Calculations on NbSO [No. 6] with TM (remark: doubtful: it includes the strain energy of another functional's geometry) yield an enthalpy of mixing ΔH<sub>mix</sub> from the R3m end members NbO<sub>2</sub> and NbS<sub>2</sub> of 1.885 meV atom⁻¹.
With LDA, we obtain for Nb<sub>2</sub>S<sub>3</sub>O [No. 6] (remark: doubtful: it includes the strain energy of another functional's geometry) an enthalpy of mixing ΔH<sub>mix</sub> from the R3m end members NbO<sub>2</sub> and NbS<sub>2</sub> of 16.62 meV atom⁻¹.
Calculations on Nb<sub>2</sub>SO<sub>3</sub> [No. 6] with LDA (remark: doubtful: it includes the strain energy of another functional's geometry) yield an enthalpy of mixing ΔH<sub>mix</sub> from the R3m end members NbO<sub>2</sub> and NbS<sub>2</sub> of 34.97 meV atom⁻¹.